Computed values

Calculations on amorphous Hf52La37Al11 oxide with r2SCAN+rVV10 (remark: a learned potential made the glass; this method failed its lab check; its conductivities tend to be low) yield a Allen-Feldman thermal conductivity (600 K) of 0.877 W/(m K). With r2SCAN+rVV10, we obtain for amorphous Si67Al33 oxide (remark: a learned potential made the glass; this method failed its lab check; its conductivities tend to be low) a Allen-Feldman thermal conductivity (100 K) of 0.445 W/(m K), a Allen-Feldman thermal conductivity (150 K) of 0.626 W/(m K), a Allen-Feldman thermal conductivity (200 K) of 0.753 W/(m K), a Allen-Feldman thermal conductivity (250 K) of 0.845 W/(m K), a Allen-Feldman thermal conductivity (400 K) of 1.01 W/(m K) and a Allen-Feldman thermal conductivity (500 K) of 1.07 W/(m K). With r2SCAN+rVV10, we obtain for melt-quenched amorphous Si64N36 (ρ = 2.818 g/cm³) (remark: a learned potential made the glass; this method failed its lab check; its conductivities tend to be low) a Allen-Feldman thermal conductivity (600 K) of 1.16 W/(m K). Calculations on melt-quenched amorphous H32N31B22Si15 (ρ = 2.492 g/cm³) with r2SCAN+rVV10 (remark: a learned potential made the glass; this method failed its lab check; its conductivities tend to be low) yield a Allen-Feldman thermal conductivity (600 K) of 1.51 W/(m K). With r2SCAN+rVV10, we obtain for amorphous Ge20Se42Te38 (remark: a learned potential made the glass; this method failed its lab check; its conductivities tend to be low) a Allen-Feldman thermal conductivity (100 K) of 0.118 W/(m K), a Allen-Feldman thermal conductivity (150 K) of 0.123 W/(m K), a Allen-Feldman thermal conductivity (200 K) of 0.125 W/(m K), a Allen-Feldman thermal conductivity (250 K) of 0.126 W/(m K), a Allen-Feldman thermal conductivity (400 K) of 0.127 W/(m K) and a Allen-Feldman thermal conductivity (500 K) of 0.127 W/(m K). Calculations on melt-quenched amorphous 12.2Sc2O3–22Al2O3–65.8SiO2 (mol%) with r2SCAN+rVV10 (remark: a learned potential made the glass; this method failed its lab check; its conductivities tend to be low) yield a Allen-Feldman thermal conductivity (600 K) of 1.15 W/(m K). Calculations on melt-quenched amorphous 27.1Al2O3–54.2ZrO2–11.8Ga2O3–6.9TiO2 (mol%) with r2SCAN+rVV10 (remark: a learned potential made the glass; this method failed its lab check; its conductivities tend to be low) yield a Allen-Feldman thermal conductivity (100 K) of 0.484 W/(m K), a Allen-Feldman thermal conductivity (150 K) of 0.700 W/(m K), a Allen-Feldman thermal conductivity (200 K) of 0.860 W/(m K), a Allen-Feldman thermal conductivity (250 K) of 0.976 W/(m K), a Allen-Feldman thermal conductivity (400 K) of 1.17 W/(m K) and a Allen-Feldman thermal conductivity (500 K) of 1.23 W/(m K). With r2SCAN+rVV10, we obtain for amorphous Ti71Ta16Zr13 oxide (remark: a learned potential made the glass; this method failed its lab check; its conductivities tend to be low) a Allen-Feldman thermal conductivity (600 K) of 1.21 W/(m K). Calculations on an amorphous solid of 33.9% Na2O, 66.1% SiO2 by moles with r2SCAN+rVV10 (remark: a learned potential made the glass; this method failed its lab check; its conductivities tend to be low) yield a Allen-Feldman thermal conductivity (100 K) of 0.427 W/(m K), a Allen-Feldman thermal conductivity (150 K) of 0.553 W/(m K), a Allen-Feldman thermal conductivity (200 K) of 0.632 W/(m K), a Allen-Feldman thermal conductivity (250 K) of 0.686 W/(m K), a Allen-Feldman thermal conductivity (400 K) of 0.778 W/(m K) and a Allen-Feldman thermal conductivity (500 K) of 0.811 W/(m K). With r2SCAN+rVV10, we obtain for melt-quenched amorphous Ge35As30S35 (remark: a learned potential made the glass; this method failed its lab check; its conductivities tend to be low) a Allen-Feldman thermal conductivity (100 K) of 0.192 W/(m K), a Allen-Feldman thermal conductivity (150 K) of 0.211 W/(m K), a Allen-Feldman thermal conductivity (200 K) of 0.219 W/(m K), a Allen-Feldman thermal conductivity (250 K) of 0.223 W/(m K), a Allen-Feldman thermal conductivity (400 K) of 0.229 W/(m K) and a Allen-Feldman thermal conductivity (500 K) of 0.230 W/(m K). With r2SCAN+rVV10, we obtain for melt-quenched amorphous Sb27Ge21As14S38 (remark: a learned potential made the glass; this method failed its lab check; its conductivities tend to be low) a Allen-Feldman thermal conductivity (600 K) of 0.179 W/(m K). With r2SCAN+rVV10, we obtain for melt-quenched amorphous Ge24Si10Se41Te25 (remark: a learned potential made the glass; this method failed its lab check; its conductivities tend to be low) a Allen-Feldman thermal conductivity (100 K) of 0.127 W/(m K), a Allen-Feldman thermal conductivity (150 K) of 0.134 W/(m K), a Allen-Feldman thermal conductivity (200 K) of 0.137 W/(m K), a Allen-Feldman thermal conductivity (250 K) of 0.139 W/(m K), a Allen-Feldman thermal conductivity (400 K) of 0.141 W/(m K) and a Allen-Feldman thermal conductivity (500 K) of 0.141 W/(m K).